DFT results

Task: estimate the mBEEF result for the (100) surface of CuSn2GaO4 (space group C2/m) (16.9 Å film).
Answer: E$_{vac}$ − E$_{CBM}$ 3.4 eV

Q: What does r²SCAN+D3(BJ) give for P incorporated on the S sublattice (P$_{S}$) (site 2 of 2) in TiSn$_{4}$S$_{2}$Se$_{8}$ (space group P3m1, trigonal) (sublattice concentration 1/6)?
A: The substitutional energy is 2.1 eV.

Q: What does hybrid DFT (HSE06) give for ordered W$_{0.875}$Mo$_{0.125}$N (space group P2, monoclinic)?
A: The density of electronic states g(E) within roughly 0.4 eV on either side of the Fermi level is 0.423 states/eV per atom.

Task: estimate the DFT (r2SCAN) result for the CaMn$_{2}$Bi$_{2}$ (010) surface (space group P2$_{1}$/m, monoclinic) (4.0 Å slab) (remark: not the ground state).
Answer: density of electronic states g(E) within roughly 0.2 eV on either side of the Fermi level 0.493 states/eV per atom, spin polarization near the Fermi level 64.77 % and largest on-site spin moment 4.174 Bohr magnetons

Task: estimate the DFT (r2SCAN) result for a neutral vacant As site (Va$_{As}$) (next to 6 Hf) in HfZrSbAs (space group P$\bar{3}$m1, trigonal) (32-atom cell, chemical potentials of the pure elements).
Answer: E$_{f}$ 4.6 eV

Q: What does DFT (PBEsol) give for the 1T-PdSe$_{2}$ (11$\bar{2}$0) surface (9.4 Å slab)?
A: The γ$_{surf}$ is 0.8 J/m2.

Q: What does r²SCAN-L give for Hf substituting for Zr in Zr3TiWSi3 (space group P-6c2) (1 in 12)?
A: The density of electronic states g(E) within roughly 0.4 eV on either side of the Fermi level is 0.597 states/eV per atom.

Q: What does DFT-LDA give for a neutral S vacancy (next to 2 Mo and 1 Ti) in TiMo3S6Se2 (space group Pmm2) (24-atom cell)?
A: The density of electronic states g(E) within roughly 0.4 eV on either side of the Fermi level is 0.246 states/eV per atom.

Q: What does PET-OMat-S (machine-learned potential) give for the (11-20) surface of TaFeGe (space group P63mc) (8.1 Å film)?
A: The γ$_{surf}$ is 1.9 J/m2.

Q: What does hybrid DFT (HSE06) give for CaMg2S3 (space group Immm)?
A: The calculated lowest direct band-gap energy E$_{dir}$ is 4.170 eV and the hole effective mass (harmonic mean over directions) is 0.529 m_e.

Q: What does hybrid DFT (HSE06) give for the TaW (311) surface (space group Fd$\bar{3}$m, cubic) (3.9 Å slab)?
A: The density of electronic states g(E) within roughly 0.2 eV on either side of the Fermi level is 0.897 states/eV per atom.

Task: estimate the OFR2 result for HfNbIn (space group I4mm).
Answer: density of electronic states g(E) within roughly 0.2 eV on either side of the Fermi level 1.071 states/eV per atom and mean Fermi velocity ⟨v$_{F}$⟩ 2.309 10⁵ m/s

Q: What does DFT (r2SCAN) give for a neutral vacant Ge site (Va$_{Ge}$) (site 3 of 3) in IrGe$_{2}$ (space group C2/m, monoclinic) (36-atom supercell)?
A: The density of electronic states g(E) within roughly 0.4 eV on either side of the Fermi level is 0.377 states/eV per atom.

Q: What does optPBE-vdW give for the LaIrSn$_{3}$ (100) surface (space group I4mm, tetragonal) (11.9 Å slab) (remark: doubtful: it includes the strain energy of another functional's geometry)?
A: The γ$_{surf}$ is 0.8 J/m2.

Q: What does DFT (r2SCAN) give for Pb incorporated on the Ag sublattice (Pb$_{Ag}$) in Ba$_{2}$SrAg$_{6}$ (space group P6/mmm, hexagonal) (doped with 5.56% lead)?
A: The density of electronic states g(E) within roughly 0.4 eV on either side of the Fermi level is 0.424 states/eV per atom.

Task: estimate the r²SCAN+SOC result for a neutral vacant C site (Va$_{C}$) in Nb$_{8}$CN$_{3}$ (space group P$\bar{3}$m1, trigonal) (48-atom cell, chemical potentials of the pure elements).
Answer: E$_{f}$ 3.1 eV

Task: estimate the r²SCAN0 result for In$_{5}$GaP$_{5}$As (space group P3m1, trigonal).
Answer: calculated maximum gap around the Fermi energy 1.761 eV and calculated ε(lowest unoccupied) − ε(highest occupied) 1.761 eV

Task: estimate the r²SCAN+rVV10 result for Te substituting for As in BaPdAsO5 (space group C2/c) (1 in 4) (remark: doubtful).
Answer: total spin magnetic moment of the cell 0.000 Bohr magnetons and largest on-site spin moment 0.000 Bohr magnetons

Q: What does DFT (PBEsol) give for a neutral vacant Co site (Va$_{Co}$) in W$_{2}$Rh$_{3}$Co$_{3}$ (space group P$\bar{6}$m2, hexagonal) (24-atom supercell)?
A: The average outward movement of the atoms coordinating the defect site is -0.004 angstrom and the largest atomic shift in the host crystal is 0.056 angstrom.

Q: What does hybrid DFT (HSE06) give for the CoNi$_{2}$Zn (10$\bar{1}$0) surface (space group R$\bar{3}$m, rhombohedral) (3.6 Å slab) (remark: doubtful: it includes the strain energy of another functional's geometry)?
A: The γ$_{surf}$ is 1.4 J/m2.

Q: What does MACE-MPA-0 (machine-learned potential) give for Ca substituting for Sr in Sr2AgAuO4 (space group C2/m) (1 in 6)?
A: The substitutional energy is -0.1 eV.

Task: estimate the DFT (r2SCAN) result for a neutral La-on-Y antisite in LaYGaAl (space group F-43m) (32-atom cell, from the pure elements).
Answer: E$_{f}$ 0.2 eV

Task: estimate the DFT (PBEsol) result for a neutral Ge interstitial in Ge2Si3 (space group I-4m2) (50-atom cell, Si-rich).
Answer: E$_{f}$ 3.4 eV

Task: estimate the DFT (PBEsol) result for Sb incorporated on the Mg sublattice (Sb$_{Mg}$) in güggenite (MgCu$_{2}$O$_{3}$) (sublattice concentration 1/8) (remark: doubtful: two programs disagree under PBEsol).
Answer: substitutional energy 3.5 eV

Task: estimate the DFT (r2SCAN) result for GaAl$_{5}$SbAs$_{5}$ (space group Pmm2, orthorhombic).
Answer: volume per atom 24 Å³/atom

Q: What does DFT (PBEsol) give for TaNb$_{4}$CN$_{4}$ (space group I4mm, tetragonal)?
A: The lowest Γ-point phonon frequency excluding acoustic modes (imaginary reported as negative) is 71.55 cm⁻¹.

Q: What does DFT (PBEsol) give for the FeCo$_{5}$ (110) surface (space group P4/mmm, tetragonal) (10.4 Å slab)?
A: The γ$_{surf}$ is 2.9 J/m2.

Task: estimate the DFT-LDA result for the wurtzite MnTe (11$\bar{2}$0) surface (4.4 Å slab) (remark: not the ground state).
Answer: net magnetization 2.5 μ_B/atom

Q: What does r²SCAN+rVV10 give for La3CePt16In4 (space group P-43m)?
A: The calculated bandgap is 0.0 eV.

Task: estimate the BEEF-vdW result for P incorporated on the Cu sublattice (P$_{Cu}$) in Sr$_{2}$CuO$_{3}$ (space group Immm, orthorhombic) (sublattice concentration 1/5) (remark: doubtful: it includes the strain energy of another functional's geometry).
Answer: substitutional energy -1.5 eV

Task: estimate the DFT-LDA result for Na incorporated on the Mg sublattice (Na$_{Mg}$) (site 2 of 2) in Mg$_{3}$V$_{2}$O$_{8}$ (space group Cmce, orthorhombic) (sublattice concentration 1/6).
Answer: total spin magnetic moment of the cell 1 Bohr magnetons and largest on-site spin moment 0.230 Bohr magnetons

Q: What does hybrid DFT (HSE06) give for the (110) surface of MoP (space group I41md) (6.8 Å film)?
A: The density of electronic states g(E) within roughly 0.2 eV on either side of the Fermi level is 0.479 states/eV per atom.